First-principles data

La5 Ni1 Te2 (Pbam) by HISS => calculated bandgap 0.00 eV
Co1 Mg1 Rh1 Si1 (F-43m), (110) face, 8.2 Å slab by DFT-LDA => near-Fermi-level density of states (DOS, window half-width ≈ 0.2 eV) 0.644 states/eV per atom
Pd1 Pt1 Si1 (Pnma), Ni incorporated on the Pd sublattice, 1-in-8 replacement by r2SCAN meta-GGA => substitutional energy 0.77 eV
Ba1 Co1 Nd2 O5 (Immm), (100) face, 3.7 Å slab by DFT (PBEsol) => mean nearest-neighbour (NN) spacing 2.163 Å, film thickness t from the outermost nuclear positions 2.868 Å, minimum distance between any two atoms 1.969 Å
MoNi2 (P6/mmm), (11-20) surface, 10.1 Å film by PET-OMat-S (machine-learned potential) => surface formation energy 2.39 J m-2
Cu2 Nb1 Sb6 Ta3 (Fmm2) by DFT (PBEsol) => ΔH_f -0.15 eV per atom
Hf1 N8 Sc2 Zr5 (I4/mmm) by r2SCAN meta-GGA => density ρ 7.337 g/cc, mean nearest-neighbour (NN) spacing 2.264 Å, a-axis length 6.445 Å, c lattice constant 9.116 Å, mean bond length at the Zr site for 6-fold coordination 2.287 Å, mean bond length at the Hf site for 6-fold coordination 2.240 Å
Ag5 Al1 Pd1 (P1) by WC => calculated bandgap 0.00 eV